DFT results

[r²SCAN] SnTi12Sb3 in Pmmm, no. 47: calculated band gap = 0.00 eV